First-principles data

RPBE//r2SCAN+rVV10 predicts that the reaction Sc(tfac)3* → Sc vacancy + Sc(tfac)3(g) (tfac = trifluoroacetylacetonate) at a top Sc atom (originally bonded to 5 F) on ScF3(100) at its fivefold site (A = 1.62 nm² per surface cell) (remark: not checked against measurements; a state may be metastable; crowded by its periodic images; includes a rearrangement of the surface; the vacancy's form may be peculiar to r2SCAN+rVV10) has an energy required for desorption of the etch product of 0.07 eV.
rev-vdW-DF2//r2SCAN+rVV10 predicts that the reaction Mg* + 2 F* → Mg vacancy + MgF2(g) at a top Mg atom (originally bonded to 3 O and 3 F) on fluorinated MgO(111), with 13.1 F per nm² (A = 1.22 nm² per surface cell) (remark: not checked against measurements) has an energy required for desorption of the etch product of 6.29 eV.
rev-vdW-DF2//r2SCAN+rVV10 gives the reaction Ga(dmae)* + 2 F* → Ga vacancy + GaF2(dmae)(g) (dmae = 2-dimethylaminoethoxide) at a top Ga atom (originally bonded to 5 F) on GaF3(01-12) at its fivefold site (A = 2.01 nm² per surface cell) (remark: not checked against measurements) an energy required for desorption of the etch product of 4.10 eV.
ωB97M-V//r2SCAN+rVV10 predicts that the reaction Al(en)* + 3 F* → Al vacancy + AlF3(en)(g) (en = ethylenediamine) at a top Al atom (originally bonded to 6 F) on sixfold-coordinated site on the α-AlF3 (01-12) surface (A = 1.92 nm² per surface cell) (remark: not checked against measurements) has an energy required for desorption of the etch product of 7.33 eV.
HSE06-D3(BJ)//r2SCAN+rVV10 predicts that the reaction Hf(OH)3* + F* → Hf vacancy + HfF(OH)3(g) at a top Hf atom (originally bonded to 6 F; already out on the surface, 6.3 Å from its lattice site) on fluorinated monoclinic HfO2(-111), with 18.3 F per nm² (in a rebuilt form of the surface, 1.31 nm² cell) (remark: not checked against measurements; includes a rearrangement of the surface; the surface has many rebuilt forms, and lower ones may exist; the surface is metastable, as it has a lower form) has an energy required for desorption of the etch product of 3.59 eV.
ωB97M-V//r2SCAN+rVV10 gives the reaction ZrBr3* + F* → ZrFBr3(g) at the added Zr atom (originally bonded to 6 F) on β-ZrF4(100) with one ZrF4 adunit (A = 1.54 nm² per surface cell) (remark: not checked against measurements; a state may be metastable) an energy required for desorption of the etch product of 1.82 eV.
r2SCAN+rVV10 predicts that the reaction Zr(CH3CN)* + 4 F* → ZrF4(CH3CN)(g) at the added Zr atom (originally bonded to 6 F) on β-ZrF4(100) with one added ZrF4 unit (1.54 nm² cell) (remark: not checked against measurements) has an energy required for desorption of the etch product of 2.67 eV.
r2SCAN+rVV10 predicts that the reaction Sn(OH)3* + F* → Sn vacancy + SnF(OH)3(g) at a top Sn atom (originally bonded to 6 F) on SnF4(001) (1.65 nm² cell) (remark: not checked against measurements) has an energy required for desorption of the etch product of 5.45 eV.